Compound  System  Functional  Remark  Mean bond length of F bound to 1 cation (at the polarization's negative face) [Å]  Mean Bader charge of F bound to 1 cation (at the polarization's negative face) [e]  ⟨M–F⟩ bond length of 2-coordinated F at the negative polar (P⁻) termination [Å]  Bader charge averaged over F atoms bound to 2 cations on the face with negative polarization charge [e]  ⟨M–O⟩ bond length of 2-coordinated O at the negative polar (P⁻) termination [Å]  Bader charge averaged over O atoms bound to 2 cations on the face with negative polarization charge [e]
free-standing HfO2 slab (parent phase: polar orthorhombic Pca21, orientation: (001), cation layers: 6)  1×2 slab, polar c axis, 3 added F⁻ at the positive face and as many F on O sites at the negative face per 52 Å² cell  r2SCAN+rVV10  not checked against measurements; it may have no barrier to the lower form; only metastable  1.92  -0.70  2.16  -0.75  1.98  -1.23